First-principles data

| formula | functional | remark | result |
|---|---|---|---|
| the reaction cyclo[CH(SiH)CHCHCHCH]* → cyclo[CH(Si)CHCHCHCH]* + H* on Si-terminated IrSi(011) (axes b < a < c) | harmonic transition-state theory on rev-vdW-DF2 | this method missed its lab check on barriers | log10 of the rate constant of the forward reaction in s⁻¹ at 200 °C 10.5; log10 of the rate constant of the forward reaction in s⁻¹ at 300 °C 11.0; log10 of the rate constant of the forward reaction in s⁻¹ at 400 °C 11.4; log10 of the reverse reaction rate per site in s⁻¹ at unit coverages and 300 °C 12.1 |
| reaction C₂H₅* + O* → CH₃CH* + OH* on the Mo(111) surface | harmonic transition-state theory on RPBE//rev-vdW-DF2 | - | base-10 logarithm of the per-site forward rate constant in s⁻¹ at 200 °C and unit coverages 4.0; base-10 logarithm of the per-site forward rate constant in s⁻¹ at 300 °C and unit coverages 5.6; base-10 logarithm of the per-site forward rate constant in s⁻¹ at 400 °C and unit coverages 6.7; log10 of the reverse reaction rate per site in s⁻¹ at unit coverages and 300 °C 7.7 |
| CHNH₂* → CNH₂* + H* on the Si-terminated NbSi₂(10-12) surface | harmonic transition-state theory on RPBE//rev-vdW-DF2 | the surface itself rearranges | log10 of the rate constant of the forward reaction in s⁻¹ at 200 °C 6.3; log10 of the rate constant of the forward reaction in s⁻¹ at 300 °C 7.5; log10 of the rate constant of the forward reaction in s⁻¹ at 400 °C 8.4; log10 of the reverse reaction rate per site in s⁻¹ at unit coverages and 300 °C 6.6 |
| reaction Mo(N(CH3)2)2* → Mo(CH3NCH2)(N(CH3)2)* + H* on Si-terminated Mo3Si(110) | harmonic transition-state theory on r2SCAN+rVV10//rev-vdW-DF2 | the same calculation in rev-vdW-DF2 missed its lab check on barriers; the barrier may be too low, as DFT didn't follow the whole path | log10 of the rate constant of the forward reaction in s⁻¹ at 200 °C 4.0; log10 of the rate constant of the forward reaction in s⁻¹ at 300 °C 5.7; log10 of the rate constant of the forward reaction in s⁻¹ at 400 °C 6.9; log10 of the reverse reaction rate per site in s⁻¹ at unit coverages and 300 °C 6.9 |